Simulation summary

r2SCAN predicts that orthorhombic PdCuRbF₅ (Pnma, #62) has an enthalpy of formation of -2.02 eV atom⁻¹.

In experiments on PdS2 (Pbca), the formation enthalpy is -18.7 kcal/mol (298 K). r2SCAN predicts that orthorhombic PdS₂ (Pnnm, #58) has an enthalpy of formation of -0.26 eV atom⁻¹.

r2SCAN predicts that tetragonal AuNi₄La₂P₃ (P4̄m2, #115) has an enthalpy of formation of -0.87 eV atom⁻¹.

r2SCAN predicts that orthorhombic AlMn₆Cr₅ (Cmmm, #65) has an enthalpy of formation of -0.04 eV atom⁻¹.